{"formula": "half-Heusler CePdBi", "xc": "r2SCAN+rVV10", "mean electron mass [electron masses]": 0.75}